electron-induced dipolar dissociation of gaseous RhF2(OH) into RhF2⁺ and OH⁻
functional: ωB97M-V//ωB97X-D3(BJ)
remark: not checked against measurements
Eth (thermochemical, 0 K): 10.90 eV

gas-phase DI channel e⁻ + MoOClBr → 2e⁻ + MoOCl⁺ + Br
functional: CCSD(T)//ωB97X-D3(BJ)
remark: not checked against measurements; some of this molecule's thresholds have a large triples correction
Eth (thermochemical, 0 K): 12.08 eV

loss of O⁻ from PtO(OH)2 on gas-phase electron attachment to leave neutral Pt(OH)2
functional: B2GP-PLYP-D3(BJ)//ωB97X-D3(BJ)
remark: not checked against measurements; a ground state's spin is unsure
Eth (thermochemical, 0 K): 2.08 eV

gas-phase ion-pair formation e⁻ + SiCl(OMe)2 → Si(OMe)2⁺ + Cl⁻ + e⁻
functional: PBE0-D3(BJ)//ωB97X-D3(BJ)
remark: not checked against measurements
Eth (thermochemical, 0 K): 7.79 eV

ionizing electron–GaH3(AsH3) collision producing GaH3 + AsH3⁺ + 2e in the gas phase
functional: CCSD(T)//ωB97X-D3(BJ)
remark: not checked against measurements
Eth (thermochemical, 0 K): 10.05 eV

Si(SiH3)Cl2 + Cl⁺ + 2e⁻ channel in the electron ionization of gas-phase Si(SiH3)Cl3
functional: B2GP-PLYP-D3(BJ)//ωB97X-D3(BJ)
remark: not checked against measurements
Eth (thermochemical, 0 K): 17.42 eV

GeF(OH)2⁻ formation by electron attachment to gas-phase GeF2(OH)2 with loss of a neutral fluorine atom
functional: ωB97M-V//ωB97X-D3(BJ)
remark: not checked against measurements
Eth (thermochemical, 0 K): 2.42 eV

gas-phase DI channel e⁻ + CrO2 → 2e⁻ + CrO⁺ + O
functional: PBE0-D3(BJ)//ωB97X-D3(BJ)
remark: not checked against measurements
Eth (thermochemical, 0 K): 13.17 eV

capture of a free electron by vapor-phase SiH2(OSiH3) with dissociation to SiH2⁻ + SiH3O
functional: CCSD(T)//ωB97X-D3(BJ)
remark: not checked against measurements
Eth (thermochemical, 0 K): 3.44 eV

loss of Cl⁻ from SiCl3Br on gas-phase electron attachment to leave neutral SiCl2Br
functional: CCSD(T)//ωB97X-D3(BJ)
remark: not checked against measurements
Eth (thermochemical, 0 K): 1.10 eV

the gas-phase dissociative ionization e⁻ + Al(GeH3)Cl2 → Al(GeH3)Cl⁺ + Cl + 2 e⁻
functional: ωB97M-V//ωB97X-D3(BJ)
remark: not checked against measurements
Eth (thermochemical, 0 K): 11.72 eV

loss of H⁻ from NiHCl on gas-phase electron attachment to leave neutral NiCl
functional: CCSD(T)//ωB97X-D3(BJ)
remark: not checked against measurements
Eth (thermochemical, 0 K): 1.75 eV

gas-phase dissociative electron attachment e⁻ + Zr(NH2)(NMe2)2 → Zr(NH2)(NMe2) + NMe2⁻
functional: ωB97M-V//ωB97X-D3(BJ)
remark: not checked against measurements; a ground state's spin is unsure; spin-contaminated
Eth (thermochemical, 0 K): 3.47 eV

the gas-phase dissociative electron attachment e⁻ + YI3 → YI2 + I⁻
functional: CCSD(T)//ωB97X-D3(BJ)
remark: not checked against measurements
Eth (thermochemical, 0 K): 0.92 eV

gas-phase dissociative electron attachment e⁻ + BCl(OMe) → B(OMe) + Cl⁻
functional: r²SCAN-D4//ωB97X-D3(BJ)
remark: not checked against measurements
Eth (thermochemical, 0 K): -0.04 eV

gas-phase dissociative ionization e⁻ + MeC≡CMe → CH3CC⁺ (rearranged) + CH3 + 2 e⁻, parent molecule: 2-butyne
functional: B2GP-PLYP-D3(BJ)//ωB97X-D3(BJ)
remark: this method's mean absolute error is over its lab check's limit
Eth (thermochemical, 0 K): 14.04 eV

In(PH3) + Cl⁺ + 2e⁻ channel in the electron ionization of gas-phase InCl(PH3)
functional: PBE0-D3(BJ)//ωB97X-D3(BJ)
remark: not checked against measurements
Eth (thermochemical, 0 K): 17.39 eV

gas-phase dissociative electron attachment e⁻ + GeCl3(OtBu) → GeCl2(OtBu) + Cl⁻
functional: ωB97M-V//ωB97X-D3(BJ)
remark: not checked against measurements
Eth (thermochemical, 0 K): 0.28 eV

gas-phase ion-pair formation e⁻ + Hf(OMe)4(NHMe2) → Hf(OMe)3(NHMe2)⁺ + OCH3⁻ + e⁻
functional: B2GP-PLYP-D3(BJ)//ωB97X-D3(BJ)
remark: not checked against measurements
Eth (thermochemical, 0 K): 7.57 eV

gas-phase DI channel e⁻ + WO2F → 2e⁻ + WO2⁺ + F
functional: PBE0-D3(BJ)//ωB97X-D3(BJ)
remark: not checked against measurements
Eth (thermochemical, 0 K): 14.91 eV

loss of I⁻ from AsHI on gas-phase electron attachment to leave neutral AsH
functional: CCSD(T)//ωB97X-D3(BJ)
remark: not checked against measurements
Eth (thermochemical, 0 K): -1.00 eV

gas-phase dissociative electron attachment e⁻ + InMe(hfac) → In(hfac)⁻ + CH3, hfac: hexafluoroacetylacetonato
functional: B2GP-PLYP-D3(BJ)//ωB97X-D3(BJ)
remark: not checked against measurements
Eth (thermochemical, 0 K): -0.92 eV

gas-phase ion-pair formation e⁻ + FeCpH → FeH⁺ + Cp⁻ + e⁻
functional: PBE0-D3(BJ)//ωB97X-D3(BJ)
remark: not checked against measurements
Eth (thermochemical, 0 K): 9.42 eV

gas-phase ion-pair formation e⁻ + Rh(allyl)(CO) → Rh(allyl)⁻ + CO⁺ + e⁻
functional: CCSD(T)//ωB97X-D3(BJ)
remark: not checked against measurements
Eth (thermochemical, 0 K): 15.61 eV

gas-phase ion-pair formation e⁻ + BMe(OtBu) → BMe⁺ + OtBu⁻ + e⁻
functional: PBE0-D3(BJ)//ωB97X-D3(BJ)
remark: not checked against measurements
Eth (thermochemical, 0 K): 11.76 eV

gas-phase dissociative electron attachment e⁻ + Hf(SiH3)(OMe)3 → Hf(OMe)3 + SiH3⁻
functional: PBE0-D3(BJ)//ωB97X-D3(BJ)
remark: not checked against measurements
Eth (thermochemical, 0 K): 1.53 eV

SiCl3SiHCl⁺ (rearranged) + Cl + 2e⁻ channel in the electron ionization of gas-phase Si2HCl5, parent molecule: pentachlorodisilane
functional: PBE0-D3(BJ)//ωB97X-D3(BJ)
remark: not checked against measurements
Eth (thermochemical, 0 K): 12.06 eV

gas-phase DI channel e⁻ + SO2Cl2 → 2e⁻ + SOCl2⁺ + O
functional: B2GP-PLYP-D3(BJ)//ωB97X-D3(BJ)
remark: not checked against measurements
Eth (thermochemical, 0 K): 14.65 eV

gas-phase ion-pair formation e⁻ + Ga(CH2Ph)Cl2 → GaCl2⁻ + CH2Ph⁺ + e⁻
functional: B2GP-PLYP-D3(BJ)//ωB97X-D3(BJ)
remark: not checked against measurements
Eth (thermochemical, 0 K): 6.81 eV

gas-phase ion-pair formation e⁻ + GaMe(iBu) → Ga(iBu)⁺ + CH3⁻ + e⁻
functional: PBE0-D3(BJ)//ωB97X-D3(BJ)
remark: not checked against measurements
Eth (thermochemical, 0 K): 8.65 eV

gas-phase dissociative electron attachment e⁻ + PCl2(SMe) → PCl2 + SMe⁻
functional: B2GP-PLYP-D3(BJ)//ωB97X-D3(BJ)
remark: not checked against measurements
Eth (thermochemical, 0 K): 0.89 eV

ZrHCl⁻ formation by electron attachment to gas-phase ZrHCl2 with loss of a neutral chlorine atom
functional: ωB97M-V//ωB97X-D3(BJ)
remark: not checked against measurements
Eth (thermochemical, 0 K): 4.23 eV